{"formula": "vacuum-separated Hf₀.₅Zr₀.₅O₂ (111) slab containing 5 cation planes and constructed from the non-centrosymmetric orthorhombic structure (space group Pca2_1)", "case": "polar axis c, Hf and Zr in alternate planes, at +3% biaxial strain, with 1 × (OH⁻ added on the positive face and H⁺ added on the negative face) per 48 Å² cell", "xc": "r2SCAN+rVV10", "remark": "not checked against measurements; sensitive to the arrangement of H; the k-mesh can miss a band edge", "ionisation potential at the positive polar surface [eV]": 6.95, "ionisation potential at the negatively polarised face [eV]": 6.01, "χ (P⁺ surface) [eV]": 2.70, "P− surface electron affinity [eV]": 1.76, "calculated band gap (counting any surface states) [eV]": 4.25}
{"formula": "a free-standing (101) film of 8 cation layers cut from polar orthorhombic (Pca21) HfO2", "case": "polar axis c, at -3% biaxial strain, with 1 × (OH⁻ added on the positive face and H⁺ added on the negative face) per 34 Å² cell", "xc": "r2SCAN+rVV10", "remark": "the same calculation in HSE06 missed its lab check; sensitive to the arrangement of H; the k-mesh can miss a band edge", "ionization energy from the bulk VBM at the positive polar surface [eV]": 6.45, "ionisation energy from the bulk band edge (polarisation's negative face) [eV]": 6.37}